Calculated properties

| crystal | symmetry | system | functional | result | lab value |
|---|---|---|---|---|---|
| α-Bi2O3 | P21/c | - | r²SCAN | mass density 9.27 g/cm3; energy relative to competing phases -44 meV atom⁻¹; E_coh per atom 3.90 eV/atom | density 9.2 g/cm³ (α, directly measured density), cohesive energy 1735.6 kJ/mol (298.15 K, enthalpy of atomisation at 298 K) |
| ScRhSe | F-43m | - | the relaxation of a second structure type (r2SCAN) | DFT bandgap change ΔE_g on going to the ZrBeSi-type phase 0.00 eV; change in volume ΔV/V_0 upon adopting the ZrBeSi prototype structure -4.6 % | - |
| Zn4TeSe3 | R3m | - | r²SCAN | magnetic moment 0.00 μB/atom | - |
| CuMnP2Se6 | C2 | - | r2SCAN+rVV10 | largest atomic magnetic moment 4.23 μB; μ_0M 0.21 T; magnitude of the spin polarization at the Fermi level 100 %; magnetic energy difference ΔE = E_other − E_FM (lowest-energy other order) 14 meV per magnetic atom | - |
| ZnIn2SnP4 | I-42m | - | r2SCAN+rVV10 | volume per atom 23.9 Å^3/atom | - |
| Ba5SrO6 | C2/m | - | r²SCAN | volume per atom 20.6 Å^3/atom | - |
| Ra2GaSbS5 | Pnma | - | r²SCAN | high-frequency dielectric constant ε_∞ (r2SCAN) 5.25 | - |
| V4GaC2 | Cmcm | (0 2 3) face | r²SCAN | surface energy σ 2.47 J/m^2 | - |